Calculated properties

ordered Ge₀.₅Si₀.₅O₂ (110) (space group C222₁, No. 20), d_slab = 5.1 Å; PBE; electron affinity 4.2 eV
NiAs-type CrSb (11-20), d_slab = 4.0 Å; PBE; surface energy 0.7 J/m²
epsilon-Ti₂N (001), d_slab = 4.5 Å; PBEsol; surface energy 2.9 J/m²
sphalerite (ZnS), neutral native zinc interstitial, cell size N_atoms = 32; PBE; computed widest gap near the Fermi level 1.807 eV; computed gap between filled and empty levels 0.975 eV [experiment: undoped ZnS (cubic, F-43m): band gap 3.68 eV (298 K)]
TiMoSSe₃ (space group P3m1, No. 156), neutral selenium-on-molybdenum antisite, 24-atom cell, chemical potentials of the pure elements; LDA (remark: doubtful: it includes the strain energy of another functional's geometry); defect formation energy 5.0 eV
zinc-blende GaP (110), d_slab = 15.4 Å; PBE+D3(BJ) (remark: doubtful: it includes the strain energy of another functional's geometry); surface energy 1.1 J/m² [experiment: surface energy 1.9 J/m² (zinc-blende, (110) face)]
PdNiGe₂ (010) (space group Pmc2₁, No. 26), d_slab = 6.0 Å; r2SCAN; surface energy 1.5 J/m²
ordered MoS₁.₅Se₀.₅ (space group R3m, No. 160); PBE+D3(BJ); lattice constant a 3.184 Å; lattice constant c 36.42 Å
NiAg₃In₈ (space group P422, No. 89); PBE; energy of formation 0.0 eV per atom
ordered Ta₀.₂₅Nb₀.₇₅O₂ (100) (space group Cmmm, No. 65), d_slab = 10.4 Å; MACE-MPA-0 (machine-learned potential); surface energy 0.9 J/m²
NiW (110) (space group P4/mmm, No. 123), d_slab = 9.4 Å; r2SCAN; density of states within about 0.2 eV of the Fermi level 0.817 states/eV per atom
rock-salt NbC (001) (space group Fm-3m, No. 225), d_slab = 13.5 Å; r2SCAN; surface energy 1.5 J/m² [experiment: NbC (Fm-3m): mean surface energy 2.35 J/m²]
ordered In₀.₅Ga₀.₂₅Al₀.₂₅P₀.₇₅As₀.₂₅ (space group Cm, No. 8); SevenNet-l3i5 (machine-learned potential); volume 24 Å³ per atom
ordered In₀.₈Ga₀.₂P₀.₆As₀.₄ (11-20) (space group R3m, No. 160), d_slab = 4.2 Å; LAK (remark: doubtful: it includes the strain energy of another functional's geometry); surface energy 0.5 J/m²
BaTe2O6 (space group Cmcm); MACE-MPA-0 (machine-learned potential); volume 16 Å³ per atom
La2MnGa6, (111) film, about 10 Å thick (on the ordered crystal's own axes); PBEsol; lattice constant a 6.280 Å; mean distance to the nearest neighbour 2.627 Å; height between the outermost atoms 7.891 Å
ScIrSi₃ (100) (space group I4mm, No. 107), d_slab = 8.1 Å; LDA; computed band gap 0.0 eV
Ga2TeSe (space group Cm); PET-OMat-S+D3(BJ) (machine-learned potential); shear modulus (Hill average) 15.93 GPa; Young's modulus (Hill average) 39.52 GPa; Poisson's ratio (Hill average) 0.241
ordered In₀.₅Ga₀.₅N (space group P3m1, No. 156), neutral nitrogen monovacancy (next to 1 Ga and 3 In), biaxially strained by +1.5% in the (0001) plane (ordered-cell indices), supercell of 32 atoms, chemical potentials of the pure elements; PET-OMat-S (machine-learned potential); defect formation energy 1.1 eV
WP (space group P-6m2, No. 187); PBEsol; density of states within about 0.2 eV of the Fermi level 0.381 states/eV per atom; mean Fermi velocity 6.848 10⁵ m/s
InGaScAlO₆ (space group Cm, No. 8); PBE (remark: doubtful: it includes the strain energy of another functional's geometry); energy of formation -2.4 eV per atom
TiHfCN (space group R-3m, No. 166), neutral nitrogen-on-carbon antisite, cell size N_atoms = 32; r2SCAN; density of states within about 0.4 eV of the Fermi level 0.302 states/eV per atom
ordered Ta₀.₈Nb₀.₂C, (100) thin film, ~9 Å thick ({211} of the parent cubic lattice), outermost Ta replaced by Ti; PBE; mean distance to the nearest neighbour 2.102 Å; height between the outermost atoms 7.846 Å; distance from a replaced site to the nearest atom of the rest of the film 2.031 Å
Mn₃Ge (111) (space group Pm-3m, No. 221), d_slab = 6.2 Å; PBEsol; surface energy 2.1 J/m²
Pb2ZrTiO6 (space group Amm2), (010) surface, 4.0 Å film; PBEsol; mean distance to the nearest neighbour 1.979 Å; distance between the film's outermost nuclei 3.622 Å; shortest distance between two atoms 1.773 Å
Zr₃GeSi₂N₈ (space group Pm, No. 6); LDA; energy of formation -1.3 eV per atom
WSTe (space group P-6m2); HSE06; computed gap between filled and empty levels 0.000 eV
ordered Zr₀.₅Ti₀.₅O₂ (space group I-4m2, No. 119); rigid-ion Morse (force field); volume 13 Å³ per atom
PdNi₃Si₄ (space group Pm, No. 6), neutral silicon-on-nickel antisite (site 3 of 3), cell size N_atoms = 32; PBEsol; mean outward shift of the defect site's first shell of neighbours 0.057 Å; largest shift of a host atom 0.165 Å
SiO₂ (100) (space group P2₁, No. 4), d_slab = 4.4 Å; non-SCC DFTB (tight binding); surface energy 0.7 J/m² [experiment: SiO2 (phase not stated): mean surface energy 0.287 J/m² (surface free energy in vacuo)]
InGaTe5 (space group I-4), (100) surface, 11.9 Å film; PBEsol; ionization potential 5.3 eV
B-Ta₂O₅ (001), d_slab = 8.0 Å; r2SCAN; mean distance to the nearest neighbour 1.845 Å; distance between the film's outermost nuclei 9.154 Å; shortest distance between two atoms 1.737 Å